Relaxed structures from a DFT study of Bi on Se's site in MgZn7Se8 (F-43m)

They can include metastable forms and reference structures, such as a clean host or a free molecule. Learned potentials proposed many of the starting structures, and made any amorphous part.

A periodic cell (BiMg4Se31Zn28, charge -1), relaxed in r2SCAN with forces of up to 0.15 eV/Å left:
64
Lattice="0 11.4043 0 -11.4043 0 0 0 0 11.4043" pbc="T T T"
Zn -5.71 0.007 0
Zn -2.841 2.87 0.026
Zn 0 5.697 0.002
Zn -2.887 8.519 0.005
Zn -8.536 8.566 0.027
Bi -10.031 1.374 1.385
Se -4.276 1.439 1.432
Se -1.464 4.34 1.439
Se -9.967 7.129 1.432
Se -7.062 9.942 1.439
Se -7.115 4.293 1.461
Se -4.261 7.143 1.454
Se -1.514 9.892 1.461
Zn -2.827 0.028 2.855
Zn -5.71 2.875 2.864
Zn -0.024 2.892 2.883
Zn -8.534 5.696 2.868
Zn -2.874 5.729 2.86
Zn -5.676 8.529 2.861
Zn -11.377 8.58 2.854
Zn -8.51 11.381 2.882
Se -1.457 7.182 4.234
Se -4.226 9.948 4.233
Se -7.114 1.472 4.281
Se -1.464 1.455 4.326
Se -9.936 4.29 4.282
Se -4.27 4.295 4.291
Se -7.113 7.138 4.292
Se -9.951 9.945 4.325
Zn -11.391 0.018 5.679
Zn -8.536 2.87 5.693
Zn -2.874 2.857 5.733
Zn -5.7 5.708 5.711
Mg -0.017 5.716 5.697
Zn -8.552 8.535 5.734
Zn -2.841 8.566 5.699
Mg -5.69 11.389 5.698
Se -9.965 1.442 7.123
Se -4.256 1.452 7.142
Se -7.114 4.292 7.136
Se -9.952 7.148 7.143
Se -4.265 7.142 7.126
Se -1.415 9.991 7.117
Se -1.458 4.253 7.163
Se -7.153 9.949 7.163
Zn -5.679 2.846 8.53
Zn -8.559 5.727 8.533
Zn -0.005 8.52 8.519
Zn -2.884 11.401 8.519
Zn -8.535 0.026 8.564
Zn -11.38 2.872 8.565
Zn -2.848 5.704 8.554
Zn -5.701 8.562 8.554
Se -7.076 1.447 9.943
Se -1.525 1.488 9.875
Se -4.235 4.245 9.935
Se -9.96 4.331 9.945
Se -7.161 7.173 9.934
Se -9.918 9.88 9.874
Se -1.429 7.132 9.973
Se -4.273 9.979 9.974
Mg -0.16 11.244 11.215
Zn -8.523 2.883 11.396
Mg -5.695 5.712 11.377

A periodic cell (BiMg4Se31Zn28, charge +1), relaxed in r2SCAN:
64
Lattice="0 11.4043 0 -11.4043 0 0 0 0 11.4043" pbc="T T T"
Zn -5.709 0.006 0.013
Zn -8.563 8.567 0.027
Zn -2.849 8.569 0.021
Se -1.595 4.4 1.336
Se -4.264 1.419 1.418
Se -6.982 4.33 1.416
Se -9.967 7.112 1.427
Se -7.126 9.978 1.445
Se -4.263 7.22 1.463
Se -1.469 9.92 1.545
Bi -9.787 1.758 1.746
Zn -0.617 2.775 2.771
Zn -8.489 5.67 2.771
Zn -5.646 2.86 2.855
Zn -2.921 5.78 2.879
Zn -11.359 8.525 2.886
Zn -5.752 8.522 2.877
Zn -2.943 11.35 2.89
Zn -8.421 11.32 3.044
Se -9.873 3.894 3.893
Se -6.978 1.421 4.326
Se -4.265 4.298 4.296
Se -7.171 7.088 4.289
Se -1.408 7.115 4.252
Se -9.961 9.937 4.337
Se -4.255 9.851 4.278
Se -1.586 1.343 4.401
Mg -11.318 5.537 5.533
Zn -8.489 2.765 5.67
Zn -5.704 5.703 5.707
Zn -2.804 8.505 5.727
Zn -11.384 11.377 5.729
Zn -2.917 2.875 5.783
Zn -8.563 8.51 5.751
Mg -5.619 11.319 5.797
Se -9.964 1.431 7.112
Se -7.175 4.288 7.086
Se -1.408 4.26 7.112
Se -10.009 7.103 7.1
Se -4.278 7.132 7.131
Se -4.255 1.461 7.225
Se -7.187 9.931 7.194
Se -1.424 9.981 7.15
Zn -11.361 2.886 8.521
Zn -5.754 2.87 8.523
Zn -8.565 5.75 8.508
Zn -2.809 5.723 8.512
Zn -8.557 0.023 8.569
Zn -2.844 0.013 8.579
Zn -11.401 8.55 8.553
Zn -5.694 8.567 8.569
Se -1.465 1.549 9.919
Se -9.964 4.341 9.93
Se -4.265 4.279 9.851
Se -7.197 7.199 9.925
Se -7.122 1.445 9.978
Se -1.427 7.152 9.979
Se -9.962 10.003 10.002
Se -4.266 9.994 9.994
Zn -2.953 2.886 11.346
Zn -8.412 3.049 11.306
Mg -5.63 5.802 11.315
Mg -0.24 11.342 11.345
Zn -11.389 5.724 11.38

A periodic cell (BiMg4Se31Zn28, charge +1, atomic moments summing to 1.4 μB), relaxed in r2SCAN:
64
Lattice="0 11.4043 0 -11.4043 0 0 0 0 11.4043" pbc="T T T"
Zn -2.88 2.875 0.008
Zn -8.529 8.525 0.008
Zn -2.87 8.535 0.023
Se -4.264 1.439 1.435
Se -7.114 4.29 1.436
Se -1.433 4.308 1.415
Se -9.965 7.141 1.435
Se -7.097 9.972 1.415
Bi -9.89 1.515 1.461
Se -4.244 7.16 1.473
Se -1.496 9.908 1.522
Zn -5.688 2.881 2.829
Zn -8.524 5.716 2.829
Zn -2.889 0.001 2.878
Zn -2.87 5.719 2.883
Zn -5.686 8.534 2.883
Zn 0.001 8.516 2.878
Zn -0.23 2.97 3.06
Zn -8.434 11.175 3.06
Se -7.163 1.488 4.23
Se -9.917 4.241 4.23
Se -4.277 4.282 4.284
Se -7.123 7.127 4.284
Se -1.469 7.158 4.265
Se -4.247 9.936 4.265
Se -1.492 1.399 4.356
Se -10.006 9.913 4.357
Zn -11.402 0.003 5.745
Mg -5.698 0.009 5.7
Zn -8.544 2.861 5.736
Zn -2.88 2.882 5.749
Mg -11.395 5.706 5.7
Zn -5.68 5.725 5.712
Zn -8.522 8.525 5.749
Zn -2.84 8.564 5.735
Se -9.968 1.437 7.133
Se -7.107 4.298 7.117
Se -4.261 7.143 7.14
Se -4.247 1.467 7.159
Se -1.447 4.26 7.161
Se -9.938 7.158 7.159
Se -7.144 9.958 7.161
Se -1.416 9.988 7.166
Zn -8.519 0.029 8.542
Zn -11.375 2.885 8.542
Zn -5.667 2.884 8.528
Zn -8.52 5.738 8.529
Zn -2.866 0.024 8.556
Zn -2.822 5.73 8.555
Zn -11.38 8.539 8.555
Zn -5.674 8.582 8.555
Se -7.055 1.44 9.925
Se -1.466 1.517 9.932
Se -9.965 4.35 9.925
Se -4.219 4.269 9.927
Se -7.136 7.186 9.927
Se -9.888 9.939 9.932
Se -1.411 7.152 9.995
Se -4.253 9.993 9.995
Zn -8.433 2.971 11.238
Mg -0.234 11.17 11.21
Zn -5.674 0.029 11.399
Zn -11.375 5.73 11.399
Mg -5.67 5.734 11.371

A periodic cell (BiMg4Se31Zn28, charge +3), relaxed in r2SCAN with forces of up to 0.21 eV/Å left:
64
Lattice="0 11.4043 0 -11.4043 0 0 0 0 11.4043" pbc="T T T"
Zn -2.822 2.856 0.022
Mg -5.771 5.613 0.009
Zn -11.333 5.743 0.02
Zn -8.523 8.499 0.022
Zn -3.003 8.51 0.179
Bi -9.813 0.462 0.868
Se -4.249 1.485 1.441
Se -7.27 4.132 1.415
Se -1.449 4.38 1.411
Se -9.955 7.168 1.448
Se -1.459 9.961 1.436
Se -7.209 10.178 1.361
Se -4.39 7.139 1.515
Zn -2.855 0.038 2.809
Zn -5.713 2.893 2.815
Zn -8.522 5.695 2.802
Zn -0.034 8.534 2.829
Zn -2.894 5.769 2.897
Zn -5.672 8.553 2.998
Zn -0.343 3.224 3.167
Zn -8.306 11.06 3.36
Se -9.913 4.272 4.24
Se -4.222 10.018 4.248
Se -1.411 1.416 4.283
Se -7.17 1.513 4.269
Se -4.294 4.299 4.263
Se -7.155 7.14 4.281
Se -1.47 7.207 4.273
Se -10.055 9.886 4.411
Mg -5.667 0.06 5.739
Zn -2.816 2.939 5.683
Zn -5.676 5.742 5.704
Mg -11.372 5.753 5.712
Zn -2.875 8.594 5.724
Zn -11.37 0.063 5.773
Zn -8.556 2.892 5.76
Zn -8.519 8.524 5.781
Se -4.203 1.571 7.126
Se -7.114 4.346 7.118
Se -4.254 7.168 7.141
Se -9.956 1.471 7.151
Se -1.419 4.285 7.174
Se -9.885 7.145 7.233
Se -7.116 9.955 7.161
Se -1.439 10.076 7.213
Zn -0.155 8.356 8.335
Zn -8.421 0.108 8.477
Zn -5.607 3.006 8.508
Zn -2.828 5.744 8.544
Zn -2.9 0.236 8.579
Zn -11.391 2.884 8.565
Zn -8.497 5.677 8.649
Zn -5.65 8.587 8.569
Se -6.964 1.495 9.848
Se -9.978 4.289 9.999
Se -4.157 4.296 9.972
Se -7.111 7.205 9.965
Se -4.193 10.035 10.005
Se -1.301 1.449 10.086
Se -1.426 7.223 10.057
Se -9.849 10.156 10.059
Mg -1.048 10.311 10.352
Zn -8.59 2.696 11.266
Zn -5.611 0.132 11.352

A periodic cell (BiMg4Se31Zn28, charge +3, atomic moments summing to 1.4 μB), relaxed in r2SCAN with forces of up to 0.23 eV/Å left:
64
Lattice="0 11.4043 0 -11.4043 0 0 0 0 11.4043" pbc="T T T"
Zn -5.618 0.035 0.035
Zn -2.859 2.829 0.027
Zn -11.323 5.74 0.045
Mg -5.726 5.691 0.007
Zn -8.485 8.546 0.099
Zn -2.964 8.5 0.192
Bi -10.247 0.796 0.805
Se -1.414 4.315 1.405
Se -7 9.96 1.44
Se -1.397 9.994 1.439
Se -4.256 1.462 1.466
Se -7.187 4.22 1.478
Se -4.29 7.103 1.546
Se -9.948 7.16 1.463
Zn -2.848 0.023 2.831
Zn -5.681 2.88 2.88
Zn -8.521 5.739 2.855
Zn -2.827 5.722 2.917
Zn -0.004 8.531 2.872
Zn -5.654 8.546 2.961
Zn -8.395 11.204 2.964
Zn -0.322 3.173 3.183
Se -7.2 1.483 4.199
Se -9.896 4.243 4.239
Se -1.42 1.404 4.323
Se -4.261 4.3 4.298
Se -7.116 7.136 4.314
Se -1.439 7.19 4.29
Se -9.99 9.969 4.303
Se -4.187 9.982 4.271
Zn -11.324 0.038 5.743
Mg -5.734 0.012 5.673
Zn -8.523 2.853 5.738
Zn -2.833 2.914 5.732
Mg -11.353 5.72 5.711
Zn -5.675 5.726 5.732
Zn -8.496 8.596 5.716
Zn -2.852 8.57 5.737
Se -4.302 1.546 7.1
Se -7.12 4.314 7.134
Se -9.95 1.464 7.155
Se -1.439 4.3 7.183
Se -9.862 7.171 7.169
Se -4.25 7.159 7.16
Se -7.149 9.978 7.213
Se -1.404 10.059 7.213
Zn -0.167 8.287 8.296
Zn -2.978 0.19 8.501
Zn -0.014 2.867 8.525
Zn -8.493 0.095 8.552
Zn -5.661 2.958 8.551
Zn -8.506 5.704 8.598
Zn -2.853 5.735 8.576
Zn -5.669 8.569 8.574
Se -7.006 1.441 9.96
Se -1.417 1.451 9.976
Se -9.999 4.298 9.969
Se -4.192 4.273 9.98
Se -7.156 7.212 9.968
Se -4.179 10.007 10.006
Se -1.405 7.211 10.063
Se -9.872 10.237 10.237
Mg -1.104 10.295 10.277
Zn -8.375 2.987 11.199

A periodic cell (BiMg4Se31Zn28, atomic moments summing to 0.7 μB), relaxed in r2SCAN:
64
Lattice="0 11.4043 0 -11.4043 0 0 0 0 11.4043" pbc="T T T"
Zn -2.873 2.881 0.01
Zn -8.525 8.534 0.011
Zn -2.862 8.544 0.016
Se -4.273 1.437 1.426
Se -7.133 4.274 1.447
Se -1.492 4.356 1.413
Se -9.97 7.134 1.426
Se -7.05 9.914 1.413
Bi -9.921 1.485 1.486
Se -4.249 7.157 1.452
Se -1.484 9.923 1.506
Zn -5.71 2.858 2.849
Zn -8.55 5.696 2.849
Zn -2.868 0.02 2.875
Zn -0.181 2.914 2.889
Zn -2.885 5.738 2.872
Zn -11.386 8.539 2.875
Zn -5.669 8.52 2.872
Zn -8.491 11.227 2.888
Se -7.161 1.45 4.232
Se -9.957 4.244 4.232
Se -1.481 1.432 4.336
Se -4.283 4.282 4.279
Se -7.125 7.123 4.279
Se -1.465 7.167 4.255
Se -9.974 9.926 4.336
Se -4.24 9.94 4.255
Zn -11.397 0.008 5.705
Mg -5.7 0.003 5.692
Zn -8.555 2.851 5.684
Zn -2.88 2.867 5.734
Zn -5.701 5.705 5.703
Mg 0.001 5.705 5.692
Zn -8.539 8.527 5.734
Zn -2.841 8.565 5.718
Se -9.968 1.438 7.124
Se -7.127 4.279 7.109
Se -4.269 7.138 7.127
Se -1.413 9.993 7.142
Se -4.25 1.456 7.155
Se -1.458 4.263 7.155
Se -9.951 7.157 7.154
Se -7.143 9.948 7.155
Zn -8.523 0.024 8.537
Zn -2.856 0.015 8.546
Zn -11.382 2.883 8.537
Zn -5.681 2.866 8.521
Zn -8.541 5.726 8.521
Zn -11.391 8.55 8.546
Zn -2.841 5.719 8.554
Zn -5.687 8.566 8.554
Se -7.067 1.436 9.927
Se -1.472 1.511 9.924
Se -9.97 4.339 9.927
Se -4.243 4.26 9.925
Se -7.147 7.164 9.925
Se -9.895 9.934 9.925
Se -1.419 7.153 9.978
Se -4.253 9.987 9.978
Mg -0.176 11.231 11.246
Zn -8.485 2.922 11.278
Zn -5.692 0.007 11.4
Zn -11.4 5.714 11.4
Mg -5.692 5.715 11.386

A periodic cell (BiMg4Se31Zn28, charge +2, atomic moments summing to 0.7 μB), relaxed in r2SCAN with forces of up to 0.16 eV/Å left:
64
Lattice="0 11.4043 0 -11.4043 0 0 0 0 11.4043" pbc="T T T"
Zn -5.64 0.038 0.023
Zn -2.879 2.84 0.021
Zn -11.305 5.745 0.018
Zn -8.477 8.584 0.104
Zn -2.972 8.503 0.202
Bi -10.022 0.919 0.949
Se -7.235 4.188 1.425
Se -1.403 4.314 1.383
Se -4.266 1.465 1.463
Se -4.306 7.069 1.527
Se -9.942 7.169 1.455
Se -1.459 9.943 1.479
Se -6.98 9.953 1.47
Zn -2.871 0.017 2.833
Zn -8.511 5.722 2.829
Zn -5.737 2.874 2.851
Zn -2.834 5.695 2.891
Zn -11.403 8.531 2.878
Zn -8.513 11.19 2.922
Zn -5.639 8.524 2.957
Zn -0.325 3.144 3.153
Se -7.228 1.451 4.183
Se -9.902 4.233 4.225
Se -1.414 1.384 4.315
Se -4.274 4.276 4.276
Se -7.117 7.122 4.313
Se -1.45 7.165 4.275
Se -4.193 9.967 4.287
Se -9.99 9.914 4.356
Zn -11.31 0.026 5.747
Mg -5.752 0.007 5.665
Zn -8.517 2.84 5.728
Zn -2.833 2.89 5.706
Mg -11.354 5.716 5.705
Zn -5.665 5.716 5.72
Zn -8.486 8.581 5.739
Zn -2.83 8.564 5.738
Se -4.29 1.523 7.078
Se -7.115 4.318 7.119
Se -9.941 1.461 7.163
Se -1.44 4.281 7.161
Se -9.883 7.185 7.18
Se -4.246 7.159 7.153
Se -7.145 9.976 7.223
Se -1.402 10.064 7.21
Zn -0.162 8.335 8.346
Zn -2.964 0.18 8.51
Zn -11.396 2.882 8.539
Zn -5.637 2.954 8.521
Zn -8.464 0.109 8.582
Zn -8.488 5.736 8.583
Zn -2.829 5.737 8.56
Zn -5.653 8.583 8.579
Se -6.97 1.48 9.938
Se -9.984 4.359 9.911
Se -1.451 1.485 9.953
Se -4.192 4.293 9.96
Se -7.151 7.236 9.967
Se -4.183 10.011 10.012
Se -1.412 7.213 10.069
Se -9.831 10.322 10.309
Mg -1.014 10.418 10.425
Zn -8.556 2.866 11.215
Mg -5.762 5.668 11.398

A periodic cell (BiMg4Se31Zn28, charge +5), relaxed in r2SCAN with forces of up to 0.49 eV/Å left:
64
Lattice="0 11.4043 0 -11.4043 0 0 0 0 11.4043" pbc="T T T"
Zn -5.66 0.09 0.1
Zn -2.874 2.9 0.078
Zn -11.315 5.746 0.103
Mg -5.679 5.729 0.054
Zn -8.512 8.54 0.07
Bi -10.92 0.48 0.479
Se -1.398 4.322 1.434
Se -7.091 10.014 1.432
Se -1.353 10.057 1.4
Se -4.232 1.472 1.47
Se -7.132 4.273 1.535
Se -9.936 7.178 1.469
Se -4.268 7.144 1.609
Zn -2.873 0.073 2.898
Zn -5.625 2.895 2.891
Zn -8.515 5.778 2.887
Zn -11.336 8.54 2.897
Zn -2.802 5.72 2.951
Zn -5.701 8.602 2.951
Zn -0.291 3.219 3.234
Zn -8.18 11.131 3.238
Se -1.403 1.424 4.326
Se -7.123 1.548 4.277
Se -9.862 4.266 4.261
Se -4.24 4.317 4.322
Se -7.1 7.165 4.322
Se -1.408 7.218 4.276
Se -9.979 10.012 4.322
Se -4.191 9.993 4.272
Mg -5.662 0.059 5.73
Zn -2.798 2.946 5.73
Mg -11.339 5.73 5.717
Zn -5.678 5.734 5.738
Zn -2.88 8.53 5.706
Zn -8.463 8.613 5.729
Zn -11.314 0.094 5.756
Zn -8.514 2.893 5.781
Se -9.807 7.153 7.147
Se -9.93 1.474 7.171
Se -4.244 1.598 7.156
Se -7.092 4.32 7.169
Se -1.396 4.282 7.209
Se -4.254 7.156 7.159
Se -7.13 10.012 7.21
Se -1.398 10.021 7.171
Zn -0.03 8.316 8.304
Zn -3.047 0.029 8.366
Zn -8.509 0.077 8.541
Zn -11.323 2.901 8.535
Zn -2.876 5.691 8.526
Zn -5.714 8.541 8.524
Zn -5.683 2.943 8.602
Zn -8.462 5.729 8.61
Se -7.08 1.431 10.01
Se -1.36 1.417 10.036
Se -9.976 4.329 10.01
Se -4.191 4.276 9.997
Se -7.128 7.224 9.997
Se -1.397 7.172 10.014
Se -10.003 10.048 10.036
Se -4.231 10.015 10.011
Mg -1.394 9.985 10.029
Zn -8.172 3.235 11.111
Zn -3.123 8.296 11.377

A periodic cell (BiMg4Se31Zn28, charge +4, atomic moments summing to 0.7 μB), relaxed in r2SCAN with forces of up to 0.29 eV/Å left:
64
Lattice="0 11.4043 0 -11.4043 0 0 0 0 11.4043" pbc="T T T"
Zn -5.637 0.074 0.042
Mg -5.743 5.669 0.019
Zn -11.32 5.762 0.044
Zn -2.836 2.891 0.079
Zn -8.517 8.576 0.087
Zn -2.988 8.438 0.246
Bi -10.579 0.843 0.389
Se -4.237 1.468 1.449
Se -1.38 4.333 1.432
Se -7.065 10.021 1.438
Se -1.417 9.99 1.401
Se -7.219 4.184 1.472
Se -9.94 7.17 1.452
Se -4.325 7.072 1.582
Zn -2.855 0.01 2.823
Zn -0.002 8.547 2.822
Zn -5.665 2.883 2.853
Zn -8.521 5.739 2.85
Zn -2.827 5.719 2.948
Zn -5.68 8.57 2.948
Zn -0.311 3.179 3.226
Zn -8.213 11.096 3.233
Se -1.427 1.392 4.316
Se -7.139 1.52 4.27
Se -9.879 4.249 4.254
Se -4.264 4.287 4.304
Se -7.116 7.137 4.301
Se -1.422 7.21 4.271
Se -10.01 9.976 4.305
Se -4.196 9.987 4.265
Mg -5.655 0.048 5.728
Zn -11.317 0.076 5.743
Zn -2.816 2.913 5.718
Mg -11.348 5.734 5.705
Zn -5.676 5.727 5.724
Zn -2.878 8.537 5.708
Zn -8.495 8.589 5.705
Zn -8.517 2.884 5.776
Se -9.937 1.469 7.168
Se -4.222 1.56 7.18
Se -7.086 4.316 7.162
Se -1.436 4.303 7.179
Se -9.836 7.164 7.162
Se -4.257 7.152 7.158
Se -7.113 9.965 7.181
Se -1.388 10.02 7.182
Zn -0.095 8.291 8.329
Zn -3.041 11.373 8.407
Zn -8.479 0.045 8.508
Zn -11.366 2.926 8.502
Zn -5.66 2.947 8.595
Zn -8.454 5.741 8.599
Zn -2.865 5.731 8.563
Zn -5.672 8.55 8.567
Se -9.987 4.356 9.947
Se -7.043 1.417 9.95
Se -4.174 4.269 9.997
Se -7.143 7.24 9.997
Se -1.277 1.45 10.074
Se -1.422 7.209 10.055
Se -4.192 9.984 10.05
Se -9.951 10.143 10.089
Mg -1.249 10.099 10.194
Zn -8.386 3.016 11.137

A periodic cell (BiMg4Se31Zn28, charge -1), relaxed in r2SCAN with forces of up to 0.11 eV/Å left:
64
Lattice="0 11.4043 0 -11.4043 0 0 0 0 11.4043" pbc="T T T"
Mg -11.398 0.007 0.004
Zn -5.715 0.023 0.025
Zn -2.849 2.822 0.026
Zn -8.543 2.86 0.002
Zn -11.381 5.689 0.025
Zn -8.583 8.555 0.026
Se -4.278 1.426 1.425
Se -7.151 4.253 1.445
Se -1.419 4.268 1.429
Se -9.978 7.125 1.425
Se -7.137 9.985 1.429
Se -1.451 9.952 1.449
Se -9.936 1.468 1.463
Se -4.243 7.161 1.456
Zn -2.85 0.017 2.823
Zn -5.714 2.828 2.826
Zn -8.576 5.689 2.826
Zn -11.386 8.553 2.823
Zn -0.005 2.85 2.862
Zn -2.862 5.69 2.861
Zn -5.715 8.54 2.86
Zn -8.555 11.4 2.862
Se -7.163 1.456 4.24
Se -9.948 4.241 4.24
Se -4.284 4.221 4.228
Se -7.185 7.12 4.228
Se -1.421 7.168 4.186
Se -4.237 9.983 4.185
Se -1.422 1.421 4.269
Se -9.982 9.981 4.269
Zn -5.749 5.657 5.645
Zn -2.808 8.598 5.647
Zn -11.383 0.02 5.704
Zn -8.579 2.825 5.702
Zn -2.858 2.843 5.701
Mg -0.017 5.708 5.699
Zn -8.559 8.548 5.703
Mg -5.697 11.386 5.699
Se -9.977 1.425 7.129
Se -7.171 4.234 7.108
Bi -4.274 7.123 7.141
Se -1.382 10.021 7.116
Se -4.24 1.447 7.165
Se -1.402 4.177 7.153
Se -9.957 7.164 7.165
Se -7.222 9.997 7.158
Zn -5.703 2.86 8.543
Zn -8.544 5.701 8.543
Zn -8.58 0.021 8.565
Zn -11.38 2.823 8.564
Zn -2.784 5.62 8.594
Zn -5.773 8.609 8.597
Zn -0.025 8.55 8.567
Zn -2.853 11.379 8.566
Se -1.454 1.452 9.95
Se -7.13 1.434 9.978
Se -4.228 4.186 9.984
Se -9.969 4.273 9.979
Se -1.382 7.109 10.028
Se -7.218 7.174 9.985
Se -9.953 9.951 9.951
Se -4.294 10.022 10.029
Mg -5.69 5.713 11.37
Zn -2.851 8.552 11.395

A periodic cell (BiMg4Se31Zn28, charge +1, atomic moments summing to 1.5 μB), relaxed in r2SCAN:
64
Lattice="0 11.4043 0 -11.4043 0 0 0 0 11.4043" pbc="T T T"
Zn -5.73 0.008 0.023
Zn -8.558 2.847 0.025
Zn -2.838 2.813 0.036
Zn -11.394 5.674 0.022
Mg -5.701 5.702 0.019
Zn -8.591 8.565 0.035
Zn -2.843 8.558 0.03
Se -4.282 1.421 1.423
Se -1.427 4.27 1.428
Se -9.981 7.12 1.423
Se -7.134 9.976 1.428
Se -1.438 9.964 1.439
Se -9.942 1.462 1.466
Se -7.161 4.242 1.466
Se -4.239 7.165 1.454
Zn -2.825 0.025 2.816
Zn -5.722 2.829 2.835
Zn -8.574 5.681 2.836
Zn -2.834 5.725 2.834
Zn -11.377 8.577 2.816
Zn -5.679 8.569 2.834
Zn -8.542 0.016 2.85
Zn -11.387 2.862 2.85
Se -7.157 1.463 4.248
Se -9.941 4.246 4.248
Se -1.405 7.174 4.18
Se -4.229 9.999 4.179
Se -1.41 1.439 4.256
Se -4.258 4.266 4.252
Se -7.137 7.144 4.254
Se -9.964 9.992 4.256
Zn -5.908 5.492 5.565
Zn -2.729 8.675 5.563
Zn -11.375 0.027 5.673
Mg -5.683 0 5.686
Zn -8.588 2.816 5.687
Zn -2.853 2.817 5.69
Mg 0 5.72 5.686
Zn -8.588 8.548 5.691
Se -9.979 1.423 7.129
Se -1.446 4.221 7.142
Bi -4.242 7.16 7.095
Se -7.183 9.957 7.141
Se -1.374 10.031 7.103
Se -4.243 1.458 7.158
Se -7.186 4.218 7.155
Se -9.948 7.16 7.158
Zn -2.831 0.008 8.525
Zn -11.397 8.573 8.524
Zn -8.578 0.009 8.573
Zn -11.392 2.826 8.571
Zn -5.716 2.809 8.555
Zn -8.595 5.69 8.555
Zn -2.721 5.488 8.76
Zn -5.912 8.685 8.761
Se -1.463 1.459 9.942
Se -9.947 9.94 9.943
Se -7.143 1.418 9.989
Se -4.278 4.171 10.001
Se -9.985 4.262 9.987
Se -7.231 7.127 10.001
Se -1.406 7.142 9.987
Se -4.259 9.997 9.989
Mg -11.388 0.017 11.394

A periodic cell (BiMg4Se31Zn28, charge +3), relaxed in r2SCAN:
64
Lattice="0 11.4043 0 -11.4043 0 0 0 0 11.4043" pbc="T T T"
Zn -5.713 0.032 0.038
Zn -8.574 2.883 0.013
Mg -5.691 5.743 0.035
Zn -2.867 8.607 0.047
Zn -2.844 2.763 0.111
Zn -11.395 5.739 0.051
Se -1.419 4.268 1.41
Se -9.929 7.172 1.366
Se -7.118 9.987 1.428
Se -1.47 10.037 1.421
Se -4.28 1.4 1.52
Se -9.935 1.484 1.452
Se -7.195 4.312 1.466
Se -4.234 7.197 1.451
Zn -5.954 2.681 2.664
Zn -11.286 8.713 2.689
Zn -8.55 0.026 2.83
Zn -11.398 2.844 2.837
Zn -8.627 5.741 2.847
Zn -2.728 5.824 2.752
Zn -5.674 8.586 2.829
Zn -2.842 11.371 2.933
Se -1.218 7.218 4.014
Se -9.948 4.231 4.231
Se -7.173 1.454 4.289
Se -1.44 1.47 4.285
Se -7.168 7.188 4.266
Se -4.205 9.872 4.282
Se -9.961 10.041 4.26
Se -4.17 4.575 4.436
Zn -6.312 5.324 5.44
Zn -2.599 8.509 5.505
Mg -11.333 5.79 5.623
Zn -8.667 2.786 5.693
Zn -2.864 2.816 5.711
Zn -8.618 8.593 5.707
Mg -5.638 11.399 5.679
Zn -0.053 11.387 5.674
Bi -3.775 6.317 6.669
Se -10.078 1.427 7.131
Se -1.576 4.464 7.124
Se -7.206 10.028 7.117
Se -1.437 9.954 7.106
Se -4.24 1.481 7.155
Se -7.275 4.143 7.212
Se -9.948 7.195 7.164
Zn -2.838 0.006 8.5
Zn -8.608 5.739 8.539
Zn -11.385 8.594 8.529
Zn -8.616 0.042 8.571
Zn -5.737 2.753 8.562
Zn -11.294 2.78 8.72
Zn -6.063 8.954 8.875
Zn -2.595 5.311 9.202
Se -1.495 1.482 9.926
Se -7.14 7.136 9.911
Se -9.947 9.947 9.945
Se -7.168 1.421 10.011
Se -9.99 4.338 9.999
Se -1.426 7.189 10.012
Se -4.259 10.037 9.982
Se -4.347 4.081 10.099
Mg -11.387 0.047 11.376
Zn -8.519 8.572 11.376

A periodic cell (BiMg4Se31Zn28, charge +3, atomic moments summing to 1.4 μB), relaxed in r2SCAN:
64
Lattice="0 11.4043 0 -11.4043 0 0 0 0 11.4043" pbc="T T T"
Mg -11.383 0.006 0.005
Zn -5.712 0.026 0.03
Zn -8.567 2.849 0.023
Zn -2.83 2.846 0.029
Mg -5.656 5.715 0.007
Zn -0.026 5.695 0.029
Zn -8.576 8.566 0.024
Zn -2.86 8.552 0.034
Se -4.276 1.46 1.444
Se -7.171 4.295 1.448
Se -10.01 7.147 1.394
Se -7.143 10.003 1.426
Se -1.471 9.971 1.443
Se -9.939 1.465 1.466
Se -1.445 4.281 1.45
Se -4.242 7.177 1.475
Zn -5.967 2.649 2.651
Zn -2.841 0.029 2.828
Zn -0.012 2.824 2.835
Zn -8.657 5.695 2.8
Zn -2.791 5.784 2.808
Zn -5.719 8.572 2.801
Zn -11.33 8.659 2.778
Zn -8.575 0.015 2.859
Se -9.955 4.218 4.215
Se -7.254 7.203 4.189
Se -1.324 7.182 4.18
Se -4.266 9.971 4.193
Se -1.452 1.443 4.269
Se -7.179 1.455 4.294
Se -9.992 10.027 4.289
Se -4.139 4.581 4.583
Zn -6.348 5.43 5.433
Zn -2.516 8.884 5.361
Mg -5.658 0.021 5.712
Zn -0.026 0.031 5.697
Zn -8.659 2.804 5.703
Mg -11.32 5.709 5.697
Zn -8.627 8.591 5.721
Zn -2.777 2.805 5.788
Bi -3.945 6.572 6.558
Se -9.993 1.38 7.145
Se -7.161 9.967 7.129
Se -4.238 1.48 7.174
Se -7.251 4.191 7.208
Se -1.294 4.165 7.173
Se -9.939 7.18 7.177
Se -1.421 9.996 7.159
Zn -8.564 0.003 8.577
Zn -2.862 0.036 8.56
Zn -5.71 2.798 8.581
Zn -8.635 5.712 8.59
Zn -11.369 8.56 8.564
Zn -11.313 2.758 8.658
Zn -2.516 5.368 8.836
Zn -6.067 8.898 8.924
Se -9.936 9.945 9.949
Se -7.139 1.424 10
Se -1.47 1.449 9.973
Se -4.254 4.206 9.956
Se -9.99 4.281 10.031
Se -7.187 7.121 9.979
Se -1.425 7.157 9.98
Se -4.258 10.001 10
